Simulation summary

Crystal & Symmetry & System & Theory & Result \\
\hline
HfPt₄Se₉Te & P3m1, no. 156 & neutral platinum vacancy (site 4 of 4), simulation box of 45 atoms & BEEF-vdW & DOS near EF (about ±0.4 eV) 0.332 states/eV per atom \\
Al₄MoNi₂Ti & Pmm2, no. 25 & neutral molybdenum vacancy, simulation box of 32 atoms & hybrid DFT (HSE06) & DOS near EF (about ±0.4 eV) 0.345 states/eV per atom; spin polarisation of the electronic states near the Fermi level 13.35 %; total magnetic moment per cell 4.992 μB; highest spin magnetic moment among all atomic sites 0.455 μB \\